{"compound": "rhombohedral NaBiS2", "space_group": "R-3m", "system": "(11-20) face, thickness t = 8.0 Å", "method": "DFT (LDA)", "remark": "doubtful: it includes the strain energy of another functional's geometry", "surface energy [J/m²]": 0.54}
{"compound": "delafossite CuRhO2", "space_group": "R-3m", "system": "(11-20) surface, 9.2 Å film", "method": "PET-OMAD-S (machine-learned potential)", "surface energy [J/m²]": 1.42}
{"compound": "monoclinic Nb2Mo3", "space_group": "C2/m", "system": "(100) face, thickness t = 19.4 Å", "method": "SevenNet-0 (machine-learned potential)", "surface energy [J/m²]": 2.86}
{"compound": "wurtzite AlN", "system": "(10-10) face, thickness t = 8.1 Å", "method": "DFT (PBEsol)", "surface energy [J/m²]": 2.29}
{"compound": "trigonal Al2GaAs3", "space_group": "P3m1", "system": "(11-20) face, thickness t = 8.0 Å", "method": "MACE-MPA-0 (machine-learned potential)", "surface energy [J/m²]": 0.62}
{"compound": "tetragonal Pb2SSe", "space_group": "P4/mmm", "system": "(110) face, thickness t = 9.0 Å", "method": "DFT (r2SCAN)", "remark": "doubtful: it includes the strain energy of another functional's geometry", "surface energy [J/m²]": 0.30}
{"compound": "monoclinic HfTiO4", "space_group": "C2/m", "system": "(110) face, thickness t = 7.2 Å", "method": "PBE+U", "remark": "doubtful: it includes the strain energy of another functional's geometry", "surface energy [J/m²]": 0.71}
{"compound": "monoclinic MgGeO3", "space_group": "C2/m", "system": "(001) face, thickness t = 5.7 Å", "method": "PET-OMAD-S (machine-learned potential)", "surface energy [J/m²]": 1.10}
{"compound": "hexagonal VN", "space_group": "P63mc", "system": "(11-20) face, thickness t = 5.9 Å", "method": "DFT (PBE)", "remark": "doubtful: it includes the strain energy of another functional's geometry", "surface energy [J/m²]": 1.46}
{"compound": "bcc In", "system": "(111) face, thickness t = 4.3 Å", "method": "DFT (PBE)", "remark": "doubtful: it includes the strain energy of another functional's geometry", "surface energy [J/m²]": 0.35, "experiment": "In (I4/mmm): mean surface energy = 0.63 J/m² (generally measured just below the melting point)"}
{"compound": "PtNiAl3", "space_group": "P3m1", "system": "(11-20) surface, 4.1 Å film", "method": "DFT (PBE)", "surface energy [J/m²]": 1.50}
{"compound": "CoP", "space_group": "Pnma", "system": "(100) surface, 10.0 Å film", "method": "DFT (r2SCAN)", "surface energy [J/m²]": 2.14}
{"compound": "FeB-type HfSi", "system": "(100) face, thickness t = 6.9 Å", "method": "rVV10", "remark": "doubtful: it includes the strain energy of another functional's geometry", "surface energy [J/m²]": 2.52}
{"compound": "B20 MnSi", "space_group": "P213", "system": "(001) face, thickness t = 6.7 Å", "method": "MACE-MPA-0 (machine-learned potential)", "surface energy [J/m²]": 1.97}
{"compound": "tetragonal MgCd4S4Te", "space_group": "I-4m2", "system": "(100) face, thickness t = 6.4 Å", "method": "DFT (PBE)", "surface energy [J/m²]": 0.35}
{"compound": "orthorhombic Ag3Sb", "space_group": "Pmmn", "system": "(100) face, thickness t = 12.0 Å", "method": "PBE+D3(BJ)", "remark": "doubtful: it includes the strain energy of another functional's geometry", "surface energy [J/m²]": 0.97}
{"compound": "cristobalite SiO2", "space_group": "P41212", "system": "(001) face, thickness t = 10.3 Å", "method": "DFT (LDA)", "surface energy [J/m²]": 2.29, "experiment": "SiO2 (phase not stated): mean surface energy = 0.287 J/m²"}
{"compound": "hexagonal ZrRu2", "space_group": "P63/mmc", "system": "(10-10) face, thickness t = 4.4 Å", "method": "DFT (PBE)", "remark": "doubtful: it includes the strain energy of another functional's geometry", "surface energy [J/m²]": 2.52}
{"compound": "tetragonal InTe", "space_group": "I4/mcm", "system": "(101) face, thickness t = 5.4 Å", "method": "DFT (PBE)", "remark": "doubtful: it includes the strain energy of another functional's geometry", "surface energy [J/m²]": 0.14}
{"compound": "hcp Ti", "system": "(0001) face, thickness t = 11.3 Å", "method": "DFT (PBE)", "remark": "doubtful: it includes the strain energy of another functional's geometry", "surface energy [J/m²]": 2.00, "experiment": "Ti (P63/mmc): mean surface energy = 1.7 J/m²"}
{"compound": "PtNiSi2", "space_group": "Pmn21", "system": "(010) surface, 10.8 Å film", "method": "DFT (r2SCAN)", "surface energy [J/m²]": 1.91}
{"compound": "rhombohedral NiAl", "space_group": "R-3m", "system": "(11-20) face, thickness t = 6.8 Å", "method": "EAM (force field)", "surface energy [J/m²]": 1.73}
{"compound": "hexagonal TiMoN2", "space_group": "P-6m2", "system": "(11-20) face, thickness t = 7.1 Å", "method": "DFT (PBE)", "remark": "doubtful: it includes the strain energy of another functional's geometry", "surface energy [J/m²]": 2.14}
{"compound": "In4GaAs2Sb3", "space_group": "R3m", "system": "(11-20) surface, 9.0 Å film", "method": "PET-OMat-S (machine-learned potential)", "surface energy [J/m²]": 0.32}